Calculated properties

[r2SCAN ΔSCF on r2SCAN+rVV10 geometries] hydroxylated α-cristobalite SiO2(101) (single silanols, 4.9 OH/nm²), C atom (in C12H15HfO; bonded to H, 2 C and Hf; one of 8 alike) of the adsorbed product of the step O-Hf(MeCp)2(OMe)* + H2O + H2O → O-Hf(MeCp)2(OH)* + MeOH + H2O (earlier: Hf(MeCp)2Me(OMe) binds at O-H and loses Me as CH4), coverage 0.61 per nm² (remark: its lab check passed, but had no case like this; the product may have lower forms): BE(C 1s) relative to E_vac of the surface prior to adsorption (single-line experimental calibration) = 290.23 eV